formula & symmetry & case & functional & remark & highest zone-center phonon frequency [cm⁻¹] \\
\hline
In6P5As & C222 & biaxial ε∥ = -0.8%, (001) plane & GFN1-xTB (tight binding) & without LO-TO splitting & 347 \\
GeSnPCl & R3m & - & PET-OMat-S (machine-learned potential) & doubtful: it relaxed to a cell whose proportions differ from the given one's by over 8%; without LO-TO splitting & 254 \\